HSE06 gives TiMnO4 (P21/c) (+1% biaxial strain in the (001) plane) a net moment of 0.00 μB/atom.
HSE06 gives CdMnSSe (Pmm2, No. 25) a net moment of 1.25 μB/atom.
WC predicts that V7Ni (I4/mmm, No. 139) has a volume of 12.7 Å³/atom.
r2SCAN predicts that Pt2In (P63/mmc) (+2% biaxial strain in the (0001) plane) has a density of states within about 0.2 eV of the Fermi level of 0.341 states/eV per atom, an energy relative to the unstrained cell of 16.53 meV/atom and a mean in-plane stress, positive in tension of 7.446 GPa.